r2SCAN run on amorphous InGaZnO_x (In/Ga/Zn molar ratio 10/1/1), O atom (bonded to 3 In and 1 Ga; 3.79 Å from the defect) at interstitial H (charge +1; as a hydroxyl; nearest metals Zn at 2.2 Å, In at 2.6 Å, In at 2.7 Å, In at 2.8 Å and In at 2.9 Å) (remark: not checked against measurements; a learned potential made the glass; without the cell's charged background, about 0.2 eV higher per unit of positive charge; with the core hole its sign may differ) finished: initial-state O 1s binding-energy shift (relative to its element's mean in the defect-free film) = 0.14 eV, initial-state O 1s binding-energy shift (relative to the same atom without the defect) = 0.08 eV